Computed values

Q: What does HSE06 on r2SCAN geometries give for an O atom (bonded to 4 In at 2.14 to 2.34 Å) in amorphous indium zinc oxide with an atomic In:Zn ratio of 2:1 (pristine, quenched model 5) (remark: such values missed their lab check; a learned potential made the glass)?
A: The ¹⁷O quadrupole coupling constant (C_Q) is 2.59 MHz.